First-principles data

* the fcc Cu(001) / fcc Ir(001) junction, listed from the bottom up, matched at 10:9 surface cells, strained by up to 1%, each crystal's close-packed rows turned from the last one's by 18°: LAK + Landauer transport (remark: the same calculation in r2SCAN missed its lab check; an idealized interface) resistance–area product (RA) 0.862 fΩ m², mean electron reflectance for upward incidence from the lower Cu 41.5 %, average probability that an electron coming from the upper Ir is reflected 68.7 %, Landauer conductance per unit area 0.6394 ×10¹⁵ S/m²
* MnP-type NiSi(010) / 4 atomic planes of hcp Ru(0001) / MnP-type NiSi(010) junction, stacking sequence from the bottom, 3:13:3 surface-cell match, coherency strain at most 2.8%, relative azimuthal rotation of close-packed rows between neighbours 3° then 3°: LAK + Landauer transport (remark: the same calculation in r2SCAN missed its lab check on sharp joins of pure metals; an idealized interface; a lower structure may exist) resistance–area product (RA) 3.01 fΩ m², average probability of electron reflection 62.1 %, Landauer conductance per unit area 0.2061 ×10¹⁵ S/m²
* the (411) twin boundary in C11b WSi2: PBEsol + Landauer transport (remark: the same calculation in r2SCAN missed its lab check on pure metals' clean boundaries; sensitive to the cell, as the crystal has few channels) resistance–area product (RA) 23.8 fΩ m², average probability of electron reflection 76.9 %, Landauer conductance per unit area 0.03236 ×10¹⁵ S/m²
* bcc Mo(110) / 4 atomic planes of bcc Ta(110) / fcc Cu(111) junction, stacking sequence from the bottom, 7:7:9 surface-cell match, coherency strain at most 3.9%, relative azimuthal rotation of close-packed rows between neighbours 0° then 6°: r2SCAN + Landauer transport (remark: this method missed its lab check on sharp joins of pure metals; an idealized interface) resistance–area product (RA) 2.12 fΩ m², mean electron reflectance for upward incidence from the lower Mo 70.9 %, average probability that an electron coming from the upper Cu is reflected 70.1 %, Landauer conductance per unit area 0.3329 ×10¹⁵ S/m²
* asymmetric 52.2° grain boundary (5 -11 3)/(-5 -9 7) (Σ31) in L12 Al3Sc: PBEsol + Landauer transport (remark: the same calculation in r2SCAN missed its lab check on pure metals' clean boundaries) resistance–area product (RA) 1.88 fΩ m², average probability that an electron coming from the (5 -11 3) grain is reflected 52.1 %, average probability that an electron coming from the (-5 -9 7) grain is reflected 50.8 %, Landauer conductance per unit area 0.2733 ×10¹⁵ S/m²
* Σ3 (55-1)/(117)[1-10] asymmetric tilt grain boundary in rock-salt TiC: PBEsol + Landauer transport (remark: the same calculation in r2SCAN missed its lab check on pure metals' clean boundaries) resistance–area product (RA) 19.0 fΩ m², average probability that an electron coming from the (55-1) grain is reflected 85.9 %, average probability that an electron coming from the (117) grain is reflected 85.4 %, Landauer conductance per unit area 0.04507 ×10¹⁵ S/m²
* Σ37 (750)[001] symmetric tilt grain boundary in bcc Nb: PBEsol + Landauer transport (remark: the same calculation in r2SCAN missed its lab check) resistance–area product (RA) 0.474 fΩ m², average probability of electron reflection 47.4 %, Landauer conductance per unit area 1.000 ×10¹⁵ S/m²
* the Σ3 (441)/(225)[1-10] asymmetric tilt grain boundary in CsCl-type RuAl: r2SCAN + Landauer transport (remark: this method missed its lab check on pure metals' clean boundaries; may not be converged) resistance–area product (RA) 1.49 fΩ m², average probability that an electron coming from the (441) grain is reflected 67.1 %, average probability that an electron coming from the (225) grain is reflected 66.7 %, Landauer conductance per unit area 0.4492 ×10¹⁵ S/m²
* Σ33 (225)[1-10] symmetric tilt grain boundary in bcc Ta: r2SCAN + Landauer transport (remark: this method missed its lab check; may depend on the cell's size) resistance–area product (RA) 0.692 fΩ m², average probability of electron reflection 54.5 %, Landauer conductance per unit area 0.7886 ×10¹⁵ S/m²
* TiSi2 (C54) (313) twin boundary, with a the shortest axis and c the longest: LAK + Landauer transport (remark: the same calculation in r2SCAN missed its lab check on pure metals' clean boundaries) resistance–area product (RA) 1.77 fΩ m², average probability of electron reflection 53.3 %, Landauer conductance per unit area 0.3009 ×10¹⁵ S/m²
* Σ49 (9-14)[11-2] symmetric tilt grain boundary in fcc Rh: r2SCAN + Landauer transport (remark: this method missed its lab check) resistance–area product (RA) 0.417 fΩ m², average probability of electron reflection 49.5 %, Landauer conductance per unit area 1.189 ×10¹⁵ S/m²
* the Σ33 (441)[1-10] symmetric tilt grain boundary in CsCl-type IrAl: PBEsol with spin–orbit coupling + Landauer transport (remark: the same calculation in r2SCAN missed its lab check on pure metals' clean boundaries; may not be converged) resistance–area product (RA) 8.27 fΩ m², average probability of electron reflection 71.7 %, Landauer conductance per unit area 0.08665 ×10¹⁵ S/m²